First-principles data

the reaction Ti(CH3CH(CH3)O)* → Ti(CH3C(CH3)O)* + H* on N/Ti-terminated TiN(100) was studied in r2SCAN+rVV10//rev-vdW-DF2 (remark: this method puts whole depositions too far uphill), where its energy change of the surface reaction, each species adsorbed on its own equals 0.97 eV.
Tetrakis(dimethylamido)zirconium adsorbed on a full inhibitor layer of butanethiol (bound by BuSH → C4H9S* + ½ H2; 6.1 per nm²) on bare Cu(111) (1.48 nm² cell, gas at 10 Pa) was studied in transition-state theory on optB88-vdW//r2SCAN+rVV10 (remark: not checked against measurements; with estimated vibrations), where its log10 of the equilibrium fractional coverage by the intact molecule at 250 °C, ignoring reactions equals -9.3.